rev-vdW-DF2 run on HCHO adsorbed on Al/Cu-terminated η2-CuAl(001) (axes b < c < a) finished: shortest C–Al bond length between adsorbate and surface = 2.06 angstrom, shortest O–Al bond length between adsorbate and surface = 1.75 angstrom, maximum C–H bond distance in the adsorbate = 1.11 angstrom, C-O bond length of the adsorbed species = 1.42 angstrom
rev-vdW-DF2 run on CH₃CCH adsorbed on (110)-oriented, Al/Ni-terminated NiAl after prior adsorption of 5.3 Al(CH₃) per nm², 0.94 nm² cell finished: shortest C–Al bond length between adsorbate and surface = 2.01 angstrom, shortest C–Ni bond length between adsorbate and surface = 2.09 angstrom, maximum C–H bond distance in the adsorbate = 1.11 angstrom, longest carbon-carbon bond length in the adsorbate = 1.52 angstrom
rev-vdW-DF2 run on CH3CCHC(CH3)O adsorbed on Al-terminated Ni2Al3(10-11) finished: shortest C–Al bond length between adsorbate and surface = 1.99 angstrom, shortest O–Al bond length between adsorbate and surface = 1.82 angstrom, longest carbon-carbon bond length in the adsorbate = 1.54 angstrom, C-O bond length of the adsorbed species = 1.31 angstrom
r²SCAN+rVV10 run on CO on clean α-Al₂O₃(11̄02), coverage 0.82 per nm², intact finished: shortest bond from adsorbate C to surface Al = 2.17 angstrom, largest change in C–O bond distance upon adsorption = -0.005 angstrom
rev-vdW-DF2 run on CH2 adsorbed on Al/Cu-terminated θ-CuAl2(101) finished: shortest C–Al bond length between adsorbate and surface = 2.03 angstrom, shortest C–Cu bond length between adsorbate and surface = 2.09 angstrom, maximum C–H bond distance in the adsorbate = 1.11 angstrom